[PBEsol on HSE06 geometries] 4H-silicon carbide, complex formed by a B atom occupying a Si lattice site and a Ge atom occupying a Si lattice site, 4H polytype, charge 0, spin 1/2, on the hexagonal site of Si and the hexagonal site of Si, about C1 symmetry, nucleus: Si with 4 C at 1.86 to 1.90 Å, 1.86 Å from the atom with the most spin (remark: the isotropic part lacks core polarization): isotropic part of the ²⁹Si hyperfine tensor = 18.5 MHz, ²⁹Si anisotropic hyperfine parameter b (with A∥ = a + 2b) = 0.29 MHz
[rev-vdW-DF2] amorphous SiO2 with 4.1 OH per nm², band of the Hf-O stretch of OH bonded to Hf (the lower in wavenumber of 2 such; one mode per cell) at the reacting site before the step O-H* + O-Hf(OH)3* → (O)2Hf(OH)2* + H2O (earlier: HfCl4 binds at O-H and loses Cl as HCl, then H2O replaces the grafted group's Cl with OH, releasing HCl (three times)), 1.5 nm² cell (remark: such values missed their lab check in r2SCAN+rVV10; one small patch, and a learned potential made the glass): band position (harmonic approximation) = 558 cm-1
[DFT-r2SCAN] an extra F atom in amorphous Hf41Si11N48, in one cell, at the highest saddle of the easiest endless path, with nearby atoms Hf 2.04, Hf 2.20, Hf 2.27, N 2.31 Å away, without zero-point energy (remark: not checked against measurements; for H in metallic glasses such barriers are mostly above the measured ones; a learned potential made the glass): Ea,perm (per atom, vs. F2 gas) = -2.68 eV, Ea for diffusion = 2.30 eV
[DFT-PBEsol] a single Mn adatom at an A step (with a square microfacet) of Rh(111): closest Rh contact distance at the base of the step = 2.48 Å, Bader partial charge at the base of the step = 0.67 e, magnitude of the Hirshfeld spin moment at the step's foot = 3.97 μB
[DFT-HSE06] Au on Si's site with added H near the interface of SiO2 on Si0.75Ge0.25(001) strained to Si, 3.6 Å from interface 1 on the Si0.75Ge0.25 side (remark: one site in one model; not checked against measurements): ΔE(passivation) with H2 molecules as the source or sink of atoms, for εF at midgap in Si0.75Ge0.25 (negative values exothermic) = 0.41 eV
[rev-vdW-DF2] the reaction CH3CHCH2* → CH3CHCH* + H* on Al-terminated NiAl(100) (remark: not checked against measurements): reaction energy with each species adsorbed separately = 0.11 eV
[RPBE on r2SCAN+rVV10 geometries] a shorted capacitor of tetragonal (P4mm) PbTiO3 (001) between VN(001) electrodes, 16 cation planes thick, ending in TiO2 below and PbO above, rock-salt VN strained to fit the film, abrupt single-domain model (remark: not checked against measurements; the electrode is strained by up to 5.3%; sensitive to spin; carriers spilled into the film in r2SCAN+rVV10, so barriers and fields reflect a pinned band edge, not the interface; electrons in the film probably pin an interface's barrier; sensitive to the k-mesh): Δ[(φn,top + φn,bottom)/2] between polarization states (up − down) = 0.17 eV
[r2SCAN+rVV10] acetic acid adsorbed on bare diamond(100), with symmetric dimers (2×1), coverage 0.99 × 10¹⁴ cm⁻², molecular state (remark: a lower magnetic state wasn't used; at best metastable, as a reacted form is lower in r2SCAN+rVV10): distortion energy of the surface on adsorption = 0.75 eV, molecular deformation energy on adsorption = 3.18 eV, interaction energy of the deformed adsorbate and surface = -5.95 eV, nonlocal dispersion contribution to the adsorption energy = -0.36 eV
[r2SCAN+rVV10] Ge(001)-(2×1) with no spectator adsorbates around the reaction site, reaction PCl2* → PCl* + Cl* (decomposition of an adsorbed fragment; the group's Cl moves to a surface Ge atom that is two bonds from its site, and its P atom bonds to a surface Ge atom that is bonded to its site) at neighbouring atoms of two dimers in one row (Ge-PCl2 and Ge-Cl), in-plane supercell area 2.56 nm²: new Cl-Ge bond length in the product = 2.20 Å, new P-Ge bond length in the product = 2.34 Å
[DD-PBE0 on HSE06 geometries] silicon-I, complex formed by Au at a substitutional site and Se at a substitutional site, charge +1, spin 1, about C3v symmetry, nucleus: Au with 3 Si at 2.40 Å and 1 Se at 2.74 Å, part of the defect and with the most spin (remark: the ground state is unsure): Voronoi spin population of the atom = 0.350 electrons
[RPBE//rev-vdW-DF2] adsorbed IrCl(CO)3 on IrAl(110) (mixed Al/Ir termination, CH3 precoverage 5.9 nm⁻²), slab cell with a surface area of 1.02 nm² (remark: the same calculation in rev-vdW-DF2 missed its lab check on clean surfaces): Ead (negative = bound) = -0.28 eV
[r2SCAN on HSE06 geometries] monoclinic zirconia, complex formed by an Al atom occupying a Zr lattice site and a C atom occupying an O lattice site, charge +2, spin 1/2, on the O site with 3 Zr at a mean 2.09 Å, about C1 symmetry, nucleus: Zr with 7 O at 2.03 to 2.36 Å, 3.41 Å from the atom with the most spin (remark: the isotropic part is numerically unsure by about 3 MHz; the isotropic part lacks core polarization; in a test radical the isotropic part was over 25% off the all-electron value): a_iso(⁹¹Zr) = -5.68 MHz